Simulation summary

* TlSrBr3 [Cmcm]: r2SCAN+rVV10 total magnetic moment per atom 0.00 μB/atom
* Sr4AuN2Cl [P2/m]: r2SCAN mass density 5.34 g/cm3, decomposition energy (negative if stable) 19 meV/atom, energy of cohesion 3.88 eV/atom